First-principles data

The C–vacancy complex (C_O–V_O) in monoclinic hafnium(IV) oxide (defect charge -2, O site with CN = 4, host d(O–Hf) = 2.14–2.25 Å) was studied in DFT-r2SCAN, where its Bader atomic charge at a single Hf site (distance to defect centre: 1.7 Å) equals 2.30 e, its Bader atomic charge at a single Hf site (distance to defect centre: 1.8 Å) equals 2.33 e, its Bader atomic charge at a single O site (distance to defect centre: 2.8 Å) equals -1.32 e, its Bader atomic charge at a single Hf site (distance to defect centre: 2.8 Å) equals 2.00 e, its Bader atomic charge at a single Hf site (distance to defect centre: 2.9 Å) equals 2.50 e and its Bader charge of one O atom 2.9 Å from the defect center (lower value of the 2 types at that distance) equals -1.38 e.